Calculated properties

| Compound | Space group | System | Method | Remark | Result |
|---|---|---|---|---|---|
| CuBiOTe | P4/nmm | +1.5% uniaxial strain along [100], other dimensions held | r²SCAN | - | average nearest-neighbor distance 2.500 Å; shortest O–X distance (X in the first shell) 2.350 Å; longest center-to-vertex distance in the O coordination polyhedron 2.368 Å |
| ScAlWO₆ | No. 149 | - | AK13 | doubtful | hole effective mass (harmonic mean over directions) 2.273 m₀ |
| TaPt₂ | No. 71 | P = 3 GPa | HSEsol | - | electronic DOS in a window of about ±0.2 eV centered on the Fermi energy 0.396 states/eV per atom; average Fermi velocity 7.828 10⁵ m/s |
| TaCoGe | No. 186 | - | GGA-PBEsol | - | atomic volume 14 Å³ per atom |
| RhNiCuSn | F-43m | on the lattice of RhNiCuGa | LDA | - | average Fermi velocity 4.966 10⁵ m/s |
| KLiCdTe₂ | No. 156 | - | GGA-PBEsol | doubtful | εs 10 |
| KCaBiI₆ | No. 149 | - | r²SCAN | - | lowest zone-centre optic mode frequency (negative when imaginary) 19.10 cm-1; orientationally averaged electronic relative permittivity εr,∞ 3.851; orientationally averaged refractive index in the long-wavelength limit 1.962; Δn (ne − no) -0.130 |
| LuScO₂S | No. 99 | in the LaScO₂S lattice | GGA-PBEsol | - | lowest zone-centre optic mode frequency (negative when imaginary) 58.86 cm-1; orientationally averaged electronic relative permittivity εr,∞ 5.112; orientationally averaged refractive index in the long-wavelength limit 2.261; Δn (ne − no) -0.020 |
| Ca6ZrSe8 | Fm-3m | -2.25% biaxial strain in the (001) plane | HSE | - | atomic volume 26 Å³ per atom |
| Ge₃PbC₄ | No. 187 | - | r2SCAN+rVV10 | - | computed band gap 0.0 eV |
| InAl₂P₂Sb | No. 44 | - | GGA-PBEsol | - | B0 68 GPa |
| CdHgZnSe₃ | No. 44 | - | TASK | - | hole effective mass (harmonic mean over directions) 0.260 m₀ |